{"formula": "K2Li3InSe4 (potassium lithium indium selenide)", "sg": "Pmc2_1, No. 26", "case": "temperature: 300", "xc": "Boltzmann equation in PET-MAD, on a structure that the potential relaxed and DFT didn't", "average phonon thermal conductivity at 300 K from Boltzmann transport with an ML potential [W/m·K]": 0.92, "largest principal value of the lattice thermal conductivity tensor at 300 K (machine learning interatomic potential, phonon BTE) [W/m·K]": 1.14, "lowest principal lattice thermal conductivity (LTC) at 300 K from a phonon BTE calculation with a machine learning potential (MLP) [W/m·K]": 0.65, "κ_L,max/κ_L,min at 300 K (MLIP, BTE)": 1.76, "average lattice thermal conductivity without isotope scattering at 300 K from the Boltzmann transport equation with a machine-learned interatomic potential [W/m·K]": 0.92, "MLIP-BTE average phonon linewidth normalized by frequency at 300 K [%]": 3.0}
{"formula": "Ba2CaLaSb3 (barium calcium lanthanum antimonide)", "sg": "P3c1, No. 158", "case": "temperature: 300", "xc": "Boltzmann equation in PET-MAD, on a structure that the potential relaxed and DFT didn't", "average phonon thermal conductivity at 300 K from Boltzmann transport with an ML potential [W/m·K]": 0.52, "largest principal value of the lattice thermal conductivity tensor at 300 K (machine learning interatomic potential, phonon BTE) [W/m·K]": 0.80, "lowest principal lattice thermal conductivity (LTC) at 300 K from a phonon BTE calculation with a machine learning potential (MLP) [W/m·K]": 0.38, "κ_L,max/κ_L,min at 300 K (MLIP, BTE)": 2.09, "average lattice thermal conductivity without isotope scattering at 300 K from the Boltzmann transport equation with a machine-learned interatomic potential [W/m·K]": 0.52, "MLIP-BTE average phonon linewidth normalized by frequency at 300 K [%]": 2.4}
{"formula": "KReO4", "sg": "I41/a", "case": "temperature: 300", "xc": "Boltzmann equation in PET-MAD, on a structure that the potential relaxed and DFT didn't", "average phonon thermal conductivity at 300 K from Boltzmann transport with an ML potential [W/m·K]": 0.97, "largest principal value of the lattice thermal conductivity tensor at 300 K (machine learning interatomic potential, phonon BTE) [W/m·K]": 0.99, "lowest principal lattice thermal conductivity (LTC) at 300 K from a phonon BTE calculation with a machine learning potential (MLP) [W/m·K]": 0.93, "κ_L,max/κ_L,min at 300 K (MLIP, BTE)": 1.06, "average lattice thermal conductivity without isotope scattering at 300 K from the Boltzmann transport equation with a machine-learned interatomic potential [W/m·K]": 0.97, "MLIP-BTE average phonon linewidth normalized by frequency at 300 K [%]": 6.3}
{"formula": "Ir3SbS6", "sg": "P-31m, No. 162", "case": "temperature: 300", "xc": "Boltzmann equation in PET-MAD, on a structure that the potential relaxed and DFT didn't", "average phonon thermal conductivity at 300 K from Boltzmann transport with an ML potential [W/m·K]": 1.82, "largest principal value of the lattice thermal conductivity tensor at 300 K (machine learning interatomic potential, phonon BTE) [W/m·K]": 2.38, "lowest principal lattice thermal conductivity (LTC) at 300 K from a phonon BTE calculation with a machine learning potential (MLP) [W/m·K]": 0.71, "κ_L,max/κ_L,min at 300 K (MLIP, BTE)": 3.36, "average lattice thermal conductivity without isotope scattering at 300 K from the Boltzmann transport equation with a machine-learned interatomic potential [W/m·K]": 1.83, "MLIP-BTE average phonon linewidth normalized by frequency at 300 K [%]": 5.4}
{"formula": "SrHgS2 (strontium mercury sulfide)", "sg": "C2/m, No. 12", "case": "temperature: 300", "xc": "Boltzmann equation in PET-OMAD (on a structure that the potential relaxed and DFT didn't)", "average phonon thermal conductivity at 300 K from Boltzmann transport with an ML potential [W/m·K]": 2.10, "largest principal value of the lattice thermal conductivity tensor at 300 K (machine learning interatomic potential, phonon BTE) [W/m·K]": 3.70, "lowest principal lattice thermal conductivity (LTC) at 300 K from a phonon BTE calculation with a machine learning potential (MLP) [W/m·K]": 0.80, "κ_L,max/κ_L,min at 300 K (MLIP, BTE)": 4.76, "average lattice thermal conductivity without isotope scattering at 300 K from the Boltzmann transport equation with a machine-learned interatomic potential [W/m·K]": 2.10, "MLIP-BTE average phonon linewidth normalized by frequency at 300 K [%]": 3.7}
{"formula": "KNaCdO2 (potassium sodium cadmium oxide)", "sg": "Pnma, No. 62", "case": "temperature: 300", "xc": "Boltzmann equation in PET-MAD, on a structure that the potential relaxed and DFT didn't", "average phonon thermal conductivity at 300 K from Boltzmann transport with an ML potential [W/m·K]": 1.15, "largest principal value of the lattice thermal conductivity tensor at 300 K (machine learning interatomic potential, phonon BTE) [W/m·K]": 1.39, "lowest principal lattice thermal conductivity (LTC) at 300 K from a phonon BTE calculation with a machine learning potential (MLP) [W/m·K]": 0.81, "κ_L,max/κ_L,min at 300 K (MLIP, BTE)": 1.72, "average lattice thermal conductivity without isotope scattering at 300 K from the Boltzmann transport equation with a machine-learned interatomic potential [W/m·K]": 1.15, "MLIP-BTE average phonon linewidth normalized by frequency at 300 K [%]": 4.5}
{"formula": "CaHfAs2 (calcium hafnium arsenide)", "sg": "R-3m, No. 166", "case": "temperature: 300, grain: 50", "xc": "Boltzmann equation in PET-MAD, on a structure that the potential relaxed and DFT didn't", "average phonon thermal conductivity at 300 K from Boltzmann transport with an ML potential [W/m·K]": 5.19, "largest principal value of the lattice thermal conductivity tensor at 300 K (machine learning interatomic potential, phonon BTE) [W/m·K]": 5.37, "lowest principal lattice thermal conductivity (LTC) at 300 K from a phonon BTE calculation with a machine learning potential (MLP) [W/m·K]": 4.83, "κ_L,max/κ_L,min at 300 K (MLIP, BTE)": 1.11, "average lattice thermal conductivity without isotope scattering at 300 K from the Boltzmann transport equation with a machine-learned interatomic potential [W/m·K]": 5.24, "MLIP-BTE average phonon linewidth normalized by frequency at 300 K [%]": 0.9}
{"formula": "CsAgHg3O4 (cesium silver mercury oxide)", "sg": "P4bm, No. 100", "case": "temperature: 300", "xc": "Boltzmann equation in PET-MAD, on a structure that the potential relaxed and DFT didn't", "average phonon thermal conductivity at 300 K from Boltzmann transport with an ML potential [W/m·K]": 0.57, "largest principal value of the lattice thermal conductivity tensor at 300 K (machine learning interatomic potential, phonon BTE) [W/m·K]": 0.61, "lowest principal lattice thermal conductivity (LTC) at 300 K from a phonon BTE calculation with a machine learning potential (MLP) [W/m·K]": 0.51, "κ_L,max/κ_L,min at 300 K (MLIP, BTE)": 1.20, "average lattice thermal conductivity without isotope scattering at 300 K from the Boltzmann transport equation with a machine-learned interatomic potential [W/m·K]": 0.58, "MLIP-BTE average phonon linewidth normalized by frequency at 300 K [%]": 5.4}
{"formula": "BaAu2O4", "sg": "I41/a", "case": "temperature: 300", "xc": "Boltzmann equation in PET-MAD, on a structure that the potential relaxed and DFT didn't", "average phonon thermal conductivity at 300 K from Boltzmann transport with an ML potential [W/m·K]": 9.41, "largest principal value of the lattice thermal conductivity tensor at 300 K (machine learning interatomic potential, phonon BTE) [W/m·K]": 9.72, "lowest principal lattice thermal conductivity (LTC) at 300 K from a phonon BTE calculation with a machine learning potential (MLP) [W/m·K]": 9.26, "κ_L,max/κ_L,min at 300 K (MLIP, BTE)": 1.05, "average lattice thermal conductivity without isotope scattering at 300 K from the Boltzmann transport equation with a machine-learned interatomic potential [W/m·K]": 9.44, "MLIP-BTE average phonon linewidth normalized by frequency at 300 K [%]": 1.8}
{"formula": "sodium metasilicate (Na2SiO3)", "sg": "Cmc2_1, No. 36", "case": "temperature: 300", "xc": "Boltzmann equation in PET-MAD (on a structure that the potential relaxed and DFT didn't)", "average phonon thermal conductivity at 300 K from Boltzmann transport with an ML potential [W/m·K]": 5.10, "largest principal value of the lattice thermal conductivity tensor at 300 K (machine learning interatomic potential, phonon BTE) [W/m·K]": 7.00, "lowest principal lattice thermal conductivity (LTC) at 300 K from a phonon BTE calculation with a machine learning potential (MLP) [W/m·K]": 3.80, "κ_L,max/κ_L,min at 300 K (MLIP, BTE)": 1.87, "average lattice thermal conductivity without isotope scattering at 300 K from the Boltzmann transport equation with a machine-learned interatomic potential [W/m·K]": 5.10, "MLIP-BTE average phonon linewidth normalized by frequency at 300 K [%]": 2.9}
{"formula": "NaSrAs (sodium strontium arsenide)", "sg": "F-43m, No. 216", "case": "temperature: 300, grain: 50", "xc": "Boltzmann equation in PET-MAD, on a structure that the potential relaxed and DFT didn't", "average phonon thermal conductivity at 300 K from Boltzmann transport with an ML potential [W/m·K]": 3.37, "largest principal value of the lattice thermal conductivity tensor at 300 K (machine learning interatomic potential, phonon BTE) [W/m·K]": 3.37, "lowest principal lattice thermal conductivity (LTC) at 300 K from a phonon BTE calculation with a machine learning potential (MLP) [W/m·K]": 3.37, "κ_L,max/κ_L,min at 300 K (MLIP, BTE)": 1.00, "average lattice thermal conductivity without isotope scattering at 300 K from the Boltzmann transport equation with a machine-learned interatomic potential [W/m·K]": 3.37, "MLIP-BTE average phonon linewidth normalized by frequency at 300 K [%]": 2.2}
{"formula": "La2HgThO6 (lanthanum mercury thorium oxide)", "sg": "R-3m, No. 166", "case": "temperature: 300", "xc": "Boltzmann equation in PET-MAD, on a structure that the potential relaxed and DFT didn't", "average phonon thermal conductivity at 300 K from Boltzmann transport with an ML potential [W/m·K]": 5.03, "average lattice thermal conductivity without isotope scattering at 300 K from the Boltzmann transport equation with a machine-learned interatomic potential [W/m·K]": 5.03, "MLIP-BTE average phonon linewidth normalized by frequency at 300 K [%]": 2.7, "wave-like tunneling fraction of κ_L at 300 K from the Boltzmann transport equation with a machine learning potential [%]": 6, "4-phonon scattering normalised by total scattering for heat-transporting modes at 300 K (phonon Boltzmann equation, MLFF) [%]": 4, "MLIP-BTE mean free path Λ_50 at 50% thermal conductivity accumulation at 300 K [nm]": 43.9}
{"formula": "CsLi2Sb", "sg": "Pmmn", "case": "temperature: 300", "xc": "Boltzmann equation in PET-MAD, on a structure that the potential relaxed and DFT didn't", "average phonon thermal conductivity at 300 K from Boltzmann transport with an ML potential [W/m·K]": 1.16, "largest principal value of the lattice thermal conductivity tensor at 300 K (machine learning interatomic potential, phonon BTE) [W/m·K]": 1.86, "lowest principal lattice thermal conductivity (LTC) at 300 K from a phonon BTE calculation with a machine learning potential (MLP) [W/m·K]": 0.48, "κ_L,max/κ_L,min at 300 K (MLIP, BTE)": 3.88, "average lattice thermal conductivity without isotope scattering at 300 K from the Boltzmann transport equation with a machine-learned interatomic potential [W/m·K]": 1.18, "MLIP-BTE average phonon linewidth normalized by frequency at 300 K [%]": 4.0}
{"formula": "NaReN2 (sodium rhenium nitride)", "sg": "P6_3/mmc, No. 194", "case": "temperature: 300", "xc": "Boltzmann equation in PET-MAD (on a structure that the potential relaxed and DFT didn't)", "average phonon thermal conductivity at 300 K from Boltzmann transport with an ML potential [W/m·K]": 73.00, "largest principal value of the lattice thermal conductivity tensor at 300 K (machine learning interatomic potential, phonon BTE) [W/m·K]": 103.9, "lowest principal lattice thermal conductivity (LTC) at 300 K from a phonon BTE calculation with a machine learning potential (MLP) [W/m·K]": 11.1, "κ_L,max/κ_L,min at 300 K (MLIP, BTE)": 9.39, "average lattice thermal conductivity without isotope scattering at 300 K from the Boltzmann transport equation with a machine-learned interatomic potential [W/m·K]": 75.60, "MLIP-BTE average phonon linewidth normalized by frequency at 300 K [%]": 0.6}
{"formula": "orthorhombic inverse perovskite Sr3SiO", "case": "temperature: 300", "xc": "Boltzmann equation in PET-MAD, on a structure that the potential relaxed and DFT didn't", "average phonon thermal conductivity at 300 K from Boltzmann transport with an ML potential [W/m·K]": 2.83, "largest principal value of the lattice thermal conductivity tensor at 300 K (machine learning interatomic potential, phonon BTE) [W/m·K]": 3.16, "lowest principal lattice thermal conductivity (LTC) at 300 K from a phonon BTE calculation with a machine learning potential (MLP) [W/m·K]": 2.61, "κ_L,max/κ_L,min at 300 K (MLIP, BTE)": 1.21, "average lattice thermal conductivity without isotope scattering at 300 K from the Boltzmann transport equation with a machine-learned interatomic potential [W/m·K]": 2.84, "MLIP-BTE average phonon linewidth normalized by frequency at 300 K [%]": 2.6}
{"formula": "RbNa2TaO4 (rubidium sodium tantalum oxide)", "sg": "P3_121, No. 152", "case": "temperature: 300", "xc": "Boltzmann equation in PET-MAD, on a structure that the potential relaxed and DFT didn't", "average phonon thermal conductivity at 300 K from Boltzmann transport with an ML potential [W/m·K]": 1.37, "largest principal value of the lattice thermal conductivity tensor at 300 K (machine learning interatomic potential, phonon BTE) [W/m·K]": 1.41, "lowest principal lattice thermal conductivity (LTC) at 300 K from a phonon BTE calculation with a machine learning potential (MLP) [W/m·K]": 1.29, "κ_L,max/κ_L,min at 300 K (MLIP, BTE)": 1.09, "average lattice thermal conductivity without isotope scattering at 300 K from the Boltzmann transport equation with a machine-learned interatomic potential [W/m·K]": 1.38, "MLIP-BTE average phonon linewidth normalized by frequency at 300 K [%]": 3.8}
{"formula": "LiCaAlSb2", "sg": "P3m1", "case": "temperature: 300, grain: 50", "xc": "Boltzmann equation in PET-MAD, on a structure that the potential relaxed and DFT didn't", "average phonon thermal conductivity at 300 K from Boltzmann transport with an ML potential [W/m·K]": 5.52, "largest principal value of the lattice thermal conductivity tensor at 300 K (machine learning interatomic potential, phonon BTE) [W/m·K]": 6.15, "lowest principal lattice thermal conductivity (LTC) at 300 K from a phonon BTE calculation with a machine learning potential (MLP) [W/m·K]": 4.26, "κ_L,max/κ_L,min at 300 K (MLIP, BTE)": 1.44, "average lattice thermal conductivity without isotope scattering at 300 K from the Boltzmann transport equation with a machine-learned interatomic potential [W/m·K]": 5.60, "MLIP-BTE average phonon linewidth normalized by frequency at 300 K [%]": 1.1}
{"formula": "RuAsTe", "sg": "P21/c", "case": "temperature: 300", "xc": "Boltzmann equation in PET-OMat, on a structure that the potential relaxed and DFT didn't", "average phonon thermal conductivity at 300 K from Boltzmann transport with an ML potential [W/m·K]": 17.14, "largest principal value of the lattice thermal conductivity tensor at 300 K (machine learning interatomic potential, phonon BTE) [W/m·K]": 18.11, "lowest principal lattice thermal conductivity (LTC) at 300 K from a phonon BTE calculation with a machine learning potential (MLP) [W/m·K]": 15.56, "κ_L,max/κ_L,min at 300 K (MLIP, BTE)": 1.16, "average lattice thermal conductivity without isotope scattering at 300 K from the Boltzmann transport equation with a machine-learned interatomic potential [W/m·K]": 18.07, "MLIP-BTE average phonon linewidth normalized by frequency at 300 K [%]": 0.2}
{"formula": "Y3BN3F3", "sg": "P6_3/m, No. 176", "case": "temperature: 300", "xc": "Boltzmann equation in PET-MAD, on a structure that the potential relaxed and DFT didn't", "average phonon thermal conductivity at 300 K from Boltzmann transport with an ML potential [W/m·K]": 5.41, "largest principal value of the lattice thermal conductivity tensor at 300 K (machine learning interatomic potential, phonon BTE) [W/m·K]": 8.10, "lowest principal lattice thermal conductivity (LTC) at 300 K from a phonon BTE calculation with a machine learning potential (MLP) [W/m·K]": 4.07, "κ_L,max/κ_L,min at 300 K (MLIP, BTE)": 1.99, "average lattice thermal conductivity without isotope scattering at 300 K from the Boltzmann transport equation with a machine-learned interatomic potential [W/m·K]": 5.47, "MLIP-BTE average phonon linewidth normalized by frequency at 300 K [%]": 1.4}
{"formula": "ZnAg2SiO4", "sg": "P4_122, No. 91", "case": "temperature: 300", "xc": "Boltzmann equation in PET-MAD, on a structure that the potential relaxed and DFT didn't", "average phonon thermal conductivity at 300 K from Boltzmann transport with an ML potential [W/m·K]": 4.36, "largest principal value of the lattice thermal conductivity tensor at 300 K (machine learning interatomic potential, phonon BTE) [W/m·K]": 4.97, "lowest principal lattice thermal conductivity (LTC) at 300 K from a phonon BTE calculation with a machine learning potential (MLP) [W/m·K]": 4.05, "κ_L,max/κ_L,min at 300 K (MLIP, BTE)": 1.23, "average lattice thermal conductivity without isotope scattering at 300 K from the Boltzmann transport equation with a machine-learned interatomic potential [W/m·K]": 4.43, "MLIP-BTE average phonon linewidth normalized by frequency at 300 K [%]": 2.3}
{"formula": "BeAuScS3 (beryllium gold scandium sulfide)", "sg": "R-3m, No. 166", "case": "temperature: 300", "xc": "Boltzmann equation in PET-OMAD, on a structure that the potential relaxed and DFT didn't", "average phonon thermal conductivity at 300 K from Boltzmann transport with an ML potential [W/m·K]": 6.56, "average lattice thermal conductivity without isotope scattering at 300 K from the Boltzmann transport equation with a machine-learned interatomic potential [W/m·K]": 6.63, "MLIP-BTE average phonon linewidth normalized by frequency at 300 K [%]": 3.0, "wave-like tunneling fraction of κ_L at 300 K from the Boltzmann transport equation with a machine learning potential [%]": 3, "4-phonon scattering normalised by total scattering for heat-transporting modes at 300 K (phonon Boltzmann equation, MLFF) [%]": 9, "MLIP-BTE mean free path Λ_50 at 50% thermal conductivity accumulation at 300 K [nm]": 21.3}
{"formula": "Ag2Pt2O3 (silver platinum oxide)", "sg": "I4_1/amd, No. 141", "case": "temperature: 300", "xc": "Boltzmann equation in PET-MAD, on a structure that the potential relaxed and DFT didn't", "average phonon thermal conductivity at 300 K from Boltzmann transport with an ML potential [W/m·K]": 6.21, "largest principal value of the lattice thermal conductivity tensor at 300 K (machine learning interatomic potential, phonon BTE) [W/m·K]": 7.16, "lowest principal lattice thermal conductivity (LTC) at 300 K from a phonon BTE calculation with a machine learning potential (MLP) [W/m·K]": 4.31, "κ_L,max/κ_L,min at 300 K (MLIP, BTE)": 1.66, "average lattice thermal conductivity without isotope scattering at 300 K from the Boltzmann transport equation with a machine-learned interatomic potential [W/m·K]": 6.29, "MLIP-BTE average phonon linewidth normalized by frequency at 300 K [%]": 4.2}
{"formula": "KNa2CuO2", "sg": "Pnnm", "case": "temperature: 300", "xc": "Boltzmann equation in PET-MAD, on a structure that the potential relaxed and DFT didn't", "average phonon thermal conductivity at 300 K from Boltzmann transport with an ML potential [W/m·K]": 2.01, "largest principal value of the lattice thermal conductivity tensor at 300 K (machine learning interatomic potential, phonon BTE) [W/m·K]": 2.21, "lowest principal lattice thermal conductivity (LTC) at 300 K from a phonon BTE calculation with a machine learning potential (MLP) [W/m·K]": 1.74, "κ_L,max/κ_L,min at 300 K (MLIP, BTE)": 1.27, "average lattice thermal conductivity without isotope scattering at 300 K from the Boltzmann transport equation with a machine-learned interatomic potential [W/m·K]": 2.02, "MLIP-BTE average phonon linewidth normalized by frequency at 300 K [%]": 4.5}
{"formula": "Pt4SeS3", "sg": "P-4m2, No. 115", "case": "temperature: 300", "xc": "Boltzmann equation in PET-MAD, on a structure that the potential relaxed and DFT didn't", "average phonon thermal conductivity at 300 K from Boltzmann transport with an ML potential [W/m·K]": 41.97, "largest principal value of the lattice thermal conductivity tensor at 300 K (machine learning interatomic potential, phonon BTE) [W/m·K]": 46.95, "lowest principal lattice thermal conductivity (LTC) at 300 K from a phonon BTE calculation with a machine learning potential (MLP) [W/m·K]": 32, "κ_L,max/κ_L,min at 300 K (MLIP, BTE)": 1.47, "average lattice thermal conductivity without isotope scattering at 300 K from the Boltzmann transport equation with a machine-learned interatomic potential [W/m·K]": 42.93, "MLIP-BTE average phonon linewidth normalized by frequency at 300 K [%]": 0.3}
{"formula": "TiGe2O6", "sg": "P4_2/mnm, No. 136", "case": "temperature: 300, grain: 20", "xc": "Boltzmann equation in PET-MAD, on a structure that the potential relaxed and DFT didn't", "average phonon thermal conductivity at 300 K from Boltzmann transport with an ML potential [W/m·K]": 19.63, "largest principal value of the lattice thermal conductivity tensor at 300 K (machine learning interatomic potential, phonon BTE) [W/m·K]": 23.73, "lowest principal lattice thermal conductivity (LTC) at 300 K from a phonon BTE calculation with a machine learning potential (MLP) [W/m·K]": 17.58, "κ_L,max/κ_L,min at 300 K (MLIP, BTE)": 1.35, "average lattice thermal conductivity without isotope scattering at 300 K from the Boltzmann transport equation with a machine-learned interatomic potential [W/m·K]": 20.05, "MLIP-BTE average phonon linewidth normalized by frequency at 300 K [%]": 1.5}
{"formula": "osmium dichloride (OsCl2)", "sg": "Pnnm, No. 58", "case": "temperature: 300", "xc": "Boltzmann equation in PET-OMAD (on a structure that the potential relaxed and DFT didn't)", "average phonon thermal conductivity at 300 K from Boltzmann transport with an ML potential [W/m·K]": 20.00, "largest principal value of the lattice thermal conductivity tensor at 300 K (machine learning interatomic potential, phonon BTE) [W/m·K]": 26.10, "lowest principal lattice thermal conductivity (LTC) at 300 K from a phonon BTE calculation with a machine learning potential (MLP) [W/m·K]": 15.5, "κ_L,max/κ_L,min at 300 K (MLIP, BTE)": 1.68, "average lattice thermal conductivity without isotope scattering at 300 K from the Boltzmann transport equation with a machine-learned interatomic potential [W/m·K]": 20.80, "MLIP-BTE average phonon linewidth normalized by frequency at 300 K [%]": 0.6}
{"formula": "PdSeS", "sg": "P2_1/c, No. 14", "case": "temperature: 300", "xc": "Boltzmann equation in PET-MAD, on a structure that the potential relaxed and DFT didn't", "average phonon thermal conductivity at 300 K from Boltzmann transport with an ML potential [W/m·K]": 14.05, "largest principal value of the lattice thermal conductivity tensor at 300 K (machine learning interatomic potential, phonon BTE) [W/m·K]": 24.32, "lowest principal lattice thermal conductivity (LTC) at 300 K from a phonon BTE calculation with a machine learning potential (MLP) [W/m·K]": 0.59, "κ_L,max/κ_L,min at 300 K (MLIP, BTE)": 41.54, "average lattice thermal conductivity without isotope scattering at 300 K from the Boltzmann transport equation with a machine-learned interatomic potential [W/m·K]": 14.66, "MLIP-BTE average phonon linewidth normalized by frequency at 300 K [%]": 0.7}
{"formula": "CaI2", "sg": "Pbcn", "case": "temperature: 300", "xc": "Boltzmann equation in PET-MAD, on a structure that the potential relaxed and DFT didn't", "average phonon thermal conductivity at 300 K from Boltzmann transport with an ML potential [W/m·K]": 0.86, "largest principal value of the lattice thermal conductivity tensor at 300 K (machine learning interatomic potential, phonon BTE) [W/m·K]": 0.96, "lowest principal lattice thermal conductivity (LTC) at 300 K from a phonon BTE calculation with a machine learning potential (MLP) [W/m·K]": 0.77, "κ_L,max/κ_L,min at 300 K (MLIP, BTE)": 1.25, "average lattice thermal conductivity without isotope scattering at 300 K from the Boltzmann transport equation with a machine-learned interatomic potential [W/m·K]": 0.86, "MLIP-BTE average phonon linewidth normalized by frequency at 300 K [%]": 3.2}
{"formula": "MgZnNBr", "sg": "Pmma", "case": "temperature: 300", "xc": "Boltzmann equation in PET-MAD, on a structure that the potential relaxed and DFT didn't", "average phonon thermal conductivity at 300 K from Boltzmann transport with an ML potential [W/m·K]": 3.29, "largest principal value of the lattice thermal conductivity tensor at 300 K (machine learning interatomic potential, phonon BTE) [W/m·K]": 5.42, "lowest principal lattice thermal conductivity (LTC) at 300 K from a phonon BTE calculation with a machine learning potential (MLP) [W/m·K]": 1.19, "κ_L,max/κ_L,min at 300 K (MLIP, BTE)": 4.55, "average lattice thermal conductivity without isotope scattering at 300 K from the Boltzmann transport equation with a machine-learned interatomic potential [W/m·K]": 3.43, "MLIP-BTE average phonon linewidth normalized by frequency at 300 K [%]": 5.8}
{"formula": "LiCu2VS4 (lithium copper vanadium sulfide)", "sg": "P-42m, No. 111", "case": "temperature: 300", "xc": "Boltzmann equation in PET-MAD, on a structure that the potential relaxed and DFT didn't", "average phonon thermal conductivity at 300 K from Boltzmann transport with an ML potential [W/m·K]": 5.32, "largest principal value of the lattice thermal conductivity tensor at 300 K (machine learning interatomic potential, phonon BTE) [W/m·K]": 6.99, "lowest principal lattice thermal conductivity (LTC) at 300 K from a phonon BTE calculation with a machine learning potential (MLP) [W/m·K]": 1.96, "κ_L,max/κ_L,min at 300 K (MLIP, BTE)": 3.57, "MLIP-BTE average phonon linewidth normalized by frequency at 300 K [%]": 2.2, "4-phonon scattering normalised by total scattering for heat-transporting modes at 300 K (phonon Boltzmann equation, MLFF) [%]": 17}
{"formula": "SmMgCuAs2", "sg": "P3m1", "case": "temperature: 300", "xc": "Boltzmann equation in PET-OMat, on a structure that the potential relaxed and DFT didn't", "average phonon thermal conductivity at 300 K from Boltzmann transport with an ML potential [W/m·K]": 2.60, "largest principal value of the lattice thermal conductivity tensor at 300 K (machine learning interatomic potential, phonon BTE) [W/m·K]": 3.43, "lowest principal lattice thermal conductivity (LTC) at 300 K from a phonon BTE calculation with a machine learning potential (MLP) [W/m·K]": 0.96, "κ_L,max/κ_L,min at 300 K (MLIP, BTE)": 3.59, "average lattice thermal conductivity without isotope scattering at 300 K from the Boltzmann transport equation with a machine-learned interatomic potential [W/m·K]": 2.64, "MLIP-BTE average phonon linewidth normalized by frequency at 300 K [%]": 2.4}
{"formula": "SrCo2O4 (strontium cobalt oxide)", "sg": "P2_1/m, No. 11", "case": "temperature: 300", "xc": "Boltzmann equation in PET-MAD, on a structure that the potential relaxed and DFT didn't", "average phonon thermal conductivity at 300 K from Boltzmann transport with an ML potential [W/m·K]": 21.11, "largest principal value of the lattice thermal conductivity tensor at 300 K (machine learning interatomic potential, phonon BTE) [W/m·K]": 27.82, "lowest principal lattice thermal conductivity (LTC) at 300 K from a phonon BTE calculation with a machine learning potential (MLP) [W/m·K]": 9.75, "κ_L,max/κ_L,min at 300 K (MLIP, BTE)": 2.85, "average lattice thermal conductivity without isotope scattering at 300 K from the Boltzmann transport equation with a machine-learned interatomic potential [W/m·K]": 21.19, "MLIP-BTE average phonon linewidth normalized by frequency at 300 K [%]": 0.7}